DFT results

compound & symmetry & measured & method & result \\
\hline
monoclinic OH$_2$BrCl$_3$ & No. 8 & - & optB86b-vdW & density ρ 2.40 g/cm³; signed distance to the hull of all other phases (positive above) 55 meV atom⁻¹ \\
orthorhombic NO$_3$Br & No. 36 & - & r²SCAN+D4 & density ρ 2.91 g/cm³; signed distance to the hull of all other phases (positive above) 47 meV atom⁻¹ \\
rhombohedral Tc$_2$MnMgO$_6$ & No. 146 & - & r²SCAN+U & density ρ 5.69 g/cm³; signed distance to the hull of all other phases (positive above) 9 meV atom⁻¹ \\
RbMn3CrO8 & R-3m & - & r²SCAN+rVV10 & density ρ 3.73 g/cm³; signed distance to the hull of all other phases (positive above) 15 meV atom⁻¹; crystal binding energy relative to isolated atoms 5.08 eV atom⁻¹ \\
CsCu4S3 & P4/mmm & - & r2SCAN & density ρ 5.31 g/cm³; signed distance to the hull of all other phases (positive above) 14 meV atom⁻¹; crystal binding energy relative to isolated atoms 3.67 eV atom⁻¹; total DOS at the Fermi energy 0.49 per eV per atom \\
arsenopyrite-type FeSbS & - & density = 6.95 g/cm³ (arsenopyrite type, 298 K, X-ray density) & r2SCAN & density ρ 7.06 g/cm³; signed distance to the hull of all other phases (positive above) 114 meV atom⁻¹; crystal binding energy relative to isolated atoms 3.64 eV atom⁻¹ \\
Sc5NiSi3 & P63/mcm & - & PBE & density ρ 3.68 g/cm³; signed distance to the hull of all other phases (positive above) 116 meV atom⁻¹; crystal binding energy relative to isolated atoms 4.99 eV atom⁻¹; total DOS at the Fermi energy 0.80 per eV per atom \\
tetragonal HgBr$_4$ & No. 87 & - & r²SCAN+D4 & density ρ 5.60 g/cm³; signed distance to the hull of all other phases (positive above) 266 meV atom⁻¹; total DOS at the Fermi energy 0.43 per eV per atom \\
orthorhombic Ni$_2$K$_3$F$_{10}$ & No. 47 & - & r²SCAN+U & density ρ 2.73 g/cm³; signed distance to the hull of all other phases (positive above) 107 meV atom⁻¹; total DOS at the Fermi energy 0.04 per eV per atom \\
tetragonal VBa$_2$O$_4$ & No. 139 & - & r²SCAN+U & density ρ 6.09 g/cm³; signed distance to the hull of all other phases (positive above) 21 meV atom⁻¹ \\
LiOH·2H2O & P1 & - & r²SCAN+D4 & density ρ 1.47 g/cm³; signed distance to the hull of all other phases (positive above) 26 meV atom⁻¹ \\
tetragonal SnMnLiS$_4$ & No. 91 & - & r2SCAN & density ρ 3.62 g/cm³; signed distance to the hull of all other phases (positive above) 14 meV atom⁻¹; crystal binding energy relative to isolated atoms 3.72 eV atom⁻¹ \\
cubic Fe$_4$ZrMg & No. 216 & - & r2SCAN & density ρ 6.49 g/cm³; signed distance to the hull of all other phases (positive above) 71 meV atom⁻¹; crystal binding energy relative to isolated atoms 4.38 eV atom⁻¹; total DOS at the Fermi energy 1.10 per eV per atom \\
hexagonal VU$_2$ & No. 191 & - & r2SCAN & density ρ 17.11 g/cm³; signed distance to the hull of all other phases (positive above) -89 meV atom⁻¹; crystal binding energy relative to isolated atoms 5.29 eV atom⁻¹; total DOS at the Fermi energy 1.10 per eV per atom \\
tetragonal VBiO$_4$ & No. 140 & VBiO4 (pucherite, Pbcn): density = 6.63 g/cm³ (calculated from unit cell, X-ray) & PBE & density ρ 6.86 g/cm³; signed distance to the hull of all other phases (positive above) 126 meV atom⁻¹; crystal binding energy relative to isolated atoms 5.25 eV atom⁻¹ \\
Ba2PdO2I2 & I4/mmm & - & r²SCAN+rVV10 & density ρ 6.13 g/cm³; crystal binding energy relative to isolated atoms 4.42 eV atom⁻¹; total DOS at the Fermi energy 0.418 per eV per atom \\